First-principles data

With r²SCAN, we obtain for a-Mg<sub>0.8</sub>Ti<sub>0.2</sub>O<sub>0.87</sub>N<sub>0.22</sub> on top of GaSb (remark: a learned potential made the glass; this method failed its lab check) an insulator density of 3.144 g/cc and an insulator ε<sub>∞</sub> of 3.673.

With r²SCAN, we obtain for amorphous Ga0.9Lu0.1O1.09N0.27 on GaN (remark: a learned potential made the glass) an insulator density of 5.558 g/cc and an insulator ε<sub>∞</sub> of 3.836.

With r²SCAN, we obtain for a-Ga<sub>0.9</sub>Dy<sub>0.1</sub>O<sub>1.5</sub> on top of SiGe<sub>3</sub> (remark: a learned potential made the glass; this method failed its lab check) an insulator density of 5.430 g/cc and an insulator ε<sub>∞</sub> of 3.456.

With r²SCAN, we obtain for a-B<sub>0.8</sub>Hf<sub>0.2</sub>O<sub>1.37</sub>N<sub>0.15</sub> on top of single-layer WSe<sub>2</sub> (remark: a learned potential made the glass; this method failed its lab check) an insulator density of 3.399 g/cc and an insulator ε<sub>∞</sub> of 2.592.

Calculations on a-Y<sub>0.8</sub>Zr<sub>0.2</sub>O<sub>1.6</sub> on top of GaN with r²SCAN (remark: a learned potential made the glass) yield an insulator density of 5.006 g/cc and an insulator ε<sub>∞</sub> of 3.880.

With r²SCAN, we obtain for amorphous Zr0.9Al0.1O1.95 on AlGaAs2 (remark: a learned potential made the glass; this method failed its lab check) an insulator density of 5.057 g/cc and an insulator ε<sub>∞</sub> of 4.309.

With r²SCAN, we obtain for a-MgO<sub>0.86</sub>N<sub>0.1</sub> on top of SiGe (remark: a learned potential made the glass; this method failed its lab check) an insulator density of 2.930 g/cc and an insulator ε<sub>∞</sub> of 3.139.

Calculations on a-Si<sub>0.8</sub>Hf<sub>0.2</sub>O<sub>1.22</sub>N<sub>0.52</sub> on top of GaN with r²SCAN (remark: a learned potential made the glass) yield an insulator density of 3.700 g/cc and an insulator ε<sub>∞</sub> of 2.943.

Calculations on a-Zn<sub>0.8</sub>Ta<sub>0.2</sub>O<sub>1.3</sub> on top of InSb with r²SCAN (remark: a learned potential made the glass; this method failed its lab check) yield an insulator density of 6.205 g/cc and an insulator ε<sub>∞</sub> of 3.961.

Calculations on a-Hf<sub>0.6</sub>Y<sub>0.4</sub>O<sub>1.8</sub> on top of InP with r²SCAN (remark: a learned potential made the glass; this method failed its lab check) yield an insulator density of 7.385 g/cc and an insulator ε<sub>∞</sub> of 3.933.

Calculations on a-Al<sub>0.6</sub>Lu<sub>0.4</sub>O<sub>1.5</sub> on top of GaSb with r²SCAN (remark: a learned potential made the glass; this method failed its lab check) yield an insulator density of 5.658 g/cc and an insulator ε<sub>∞</sub> of 3.026.

With r²SCAN, we obtain for amorphous Si0.6Al0.4O1.8 on InAs (remark: a learned potential made the glass; this method failed its lab check) an insulator density of 2.327 g/cc and an insulator ε<sub>∞</sub> of 2.228.

With r²SCAN, we obtain for amorphous Zr0.6Ca0.4O1.6 on GaN (remark: a learned potential made the glass) an insulator density of 4.273 g/cc and an insulator ε<sub>∞</sub> of 3.805.

Calculations on a-Lu<sub>0.7</sub>Sn<sub>0.3</sub>O<sub>1.65</sub> on top of GaN with r²SCAN (remark: a learned potential made the glass) yield an insulator density of 8.454 g/cc and an insulator ε<sub>∞</sub> of 3.788.

With r²SCAN, we obtain for amorphous Si0.6Ti0.4O1.71N0.19 on 4H-SiC (remark: a learned potential made the glass) an insulator density of 2.499 g/cc and an insulator ε<sub>∞</sub> of 2.990.

Calculations on a-La<sub>0.7</sub>B<sub>0.3</sub>O<sub>1.29</sub>N<sub>0.14</sub> on top of GaN with r²SCAN (remark: a learned potential made the glass) yield an insulator density of 5.446 g/cc and an insulator ε<sub>∞</sub> of 3.901.